Computed values

Calculations on Rb₂CuAuCl₆ (space group I4/mmm) with PBEsol yield a C13 of 7.23 GPa, a C33 of 37.37 GPa, a C44 of 3.92 GPa, a polycrystalline Poisson's ratio ν (Hill average) of 0.327, a vL (polycrystal) of 2.667 km s⁻¹ and a speed of sound (shear waves, polycrystal) of 1.351 km s⁻¹.